{"formula": "fluorite TiO2", "sg": "Fm-3m", "xc": "MACE-MPA-0 (machine-learned potential)", "relative energy E_rel (reference: P21/c structure) [meV per atom]": 192.1}
{"formula": "cubic WO3", "xc": "r2SCAN", "remark": "doubtful", "relative energy E_rel (reference: P21/c structure) [meV per atom]": 44.88}
{"formula": "polar orthorhombic ZrO2", "xc": "SevenNet-0 (machine-learned potential)", "relative energy E_rel (reference: P21/c structure) [meV per atom]": 23.12}
{"formula": "rutile HfO2", "xc": "revPBE", "remark": "doubtful: it includes the strain energy of another functional's geometry", "relative energy E_rel (reference: P21/c structure) [meV per atom]": 7.90}
{"formula": "Se", "sg": "R-3", "xc": "PET-OMat-S+D3(BJ) (machine-learned potential)", "relative energy E_rel (reference: P21/c structure) [meV per atom]": -34.27}
{"formula": "β-Bi2O3", "xc": "PBE+D3(BJ)", "remark": "doubtful: it includes the strain energy of another functional's geometry", "relative energy E_rel (reference: P21/c structure) [meV per atom]": 60.75}
{"formula": "NaSb", "sg": "F-43m", "xc": "AM05", "remark": "doubtful: it includes the strain energy of another functional's geometry", "relative energy E_rel (reference: P21/c structure) [meV per atom]": 999.6}
{"formula": "ZnGeN2", "sg": "P3m1", "xc": "PBEsol", "relative energy E_rel (reference: P21/c structure) [meV per atom]": 119.8}
{"formula": "CuCl2", "sg": "P4/mmm", "xc": "r2SCAN", "remark": "doubtful: it includes the strain energy of another functional's geometry", "relative energy E_rel (reference: P21/c structure) [meV per atom]": 194.7}
{"formula": "K2NiF4-type Ca2GeO4", "xc": "PBEsol", "remark": "doubtful", "relative energy E_rel (reference: P21/c structure) [meV per atom]": 48.64}
{"formula": "Sr2CaWO6", "sg": "Pmmn", "xc": "PBEsol", "relative energy E_rel (reference: P21/c structure) [meV per atom]": 69.13}
{"formula": "Ag2Te", "sg": "Cmce", "xc": "PBE+D3(BJ)", "remark": "doubtful: it includes the strain energy of another functional's geometry", "relative energy E_rel (reference: P21/c structure) [meV per atom]": 67.13}
{"formula": "HfSe2", "sg": "P63/mmc", "xc": "LDA", "remark": "doubtful: it includes the strain energy of another functional's geometry", "relative energy E_rel (reference: P21/c structure) [meV per atom]": 80.03}
{"formula": "RbH2PO4", "sg": "P21/m", "xc": "PBE+D3(BJ)", "remark": "doubtful: it includes the strain energy of another functional's geometry", "relative energy E_rel (reference: P21/c structure) [meV per atom]": 6.76}
{"formula": "TiVO4", "sg": "Pmn21", "xc": "PET-OMat-S (machine-learned potential)", "relative energy E_rel (reference: P21/c structure) [meV per atom]": 3.30}
{"formula": "FeTaO4", "sg": "P2/c", "xc": "LDA", "remark": "doubtful: it includes the strain energy of another functional's geometry", "relative energy E_rel (reference: P21/c structure) [meV per atom]": -41.84}
{"formula": "Pb2SnTiO6", "sg": "R3m", "xc": "r2SCAN", "remark": "doubtful: it includes the strain energy of another functional's geometry", "relative energy E_rel (reference: P21/c structure) [meV per atom]": -5.93}
{"formula": "1T-ZrSe2", "xc": "LDA (VWN)", "remark": "doubtful: it includes the strain energy of another functional's geometry", "relative energy E_rel (reference: P21/c structure) [meV per atom]": -47.40}
{"formula": "ZrS2", "sg": "P42/nmc", "xc": "LDA (VWN)", "remark": "doubtful: it includes the strain energy of another functional's geometry", "relative energy E_rel (reference: P21/c structure) [meV per atom]": 170.8}
{"formula": "ordered Hf0.5Zr0.5O2", "sg": "Cmmm", "xc": "PBEsol", "relative energy E_rel (reference: P21/c structure) [meV per atom]": 0.32}